Computed values

We ran DFT-LDA on antipolar orthorhombic (Pbca) HfO2 with Yb on 12.5% of the cation sites and compensating vacancies on 3.12% of the O sites (stress-free, one quasi-random Hf28Yb4O62 cell) (remark: not checked against measurements) and found that its smallest of the three pseudocubic lattice parameters is 4.988 Å, its intermediate pseudocubic lattice parameter is 5.052 Å and its largest pseudocubic lattice parameter is 5.187 Å.